According to r²SCAN+rVV10, a free-standing (110) film of 3 cation layers cut from monoclinic (P21/c) HfO2 (bare) (remark: not checked against measurements; it may have no barrier to the lower form; only metastable) has a size of the in-plane polar shift between the cation and anion sublattices in the middle of the film of 0.059 angstrom and a mid-film cation–anion polar displacement (out-of-plane magnitude) of 0.083 angstrom.
According to HSE06 + one-dimensional multiphonon theory, N on the O site in monoclinic Ga2O3 (at the O site with 3 Ga neighbors (average distance 1.91 Å), spin moment 1 μB in the +4 charge state and 0 μB in the +3 charge state) (remark: it has rearranged away from the named sites; the same atoms are lower as another defect; one charge is never the lowest (negative U); the spin is unsure; other routes probably dominate; depends on where the coupling is taken; such values missed their lab check badly, and real capture can be far faster) has a σ_n(T = 300 K) for direct multiphonon capture of an electron at a defect of charge +4 of 2.1e-20 cm², a σ_n(T = 150 K) for direct multiphonon capture of an electron at a defect of charge +4 of 4.7e-21 cm², a σ_n(T = 450 K) for direct multiphonon capture of an electron at a defect of charge +4 of 9.9e-20 cm², a C_n (300 K, direct multiphonon capture, defect charge q = +4 before capture) of 4.6e-13 cm³/s and an E_a of the electron capture cross section around 300 K, defect initially in charge state +4 of 0.09 eV.
According to r²SCAN+rVV10, monoclinic (P21/c) ZrO2 with Al on 6.25% of the cation sites and Ta on 6.25% of the cation sites (stress-free, one quasi-random Zr28Al2Ta2O64 cell) (remark: not checked against measurements) has a theoretical energy gap (counting any defect levels) of 4.00 eV.
At the ωB97X-D3(BJ) level, gaseous Se(iPr)2⁺ (doublet, cation of: diisopropylselenium) shows a distance from the selenium centre to a ligand carbon atom of 1.945 angstrom and an angle C-Se-C of 104 degrees.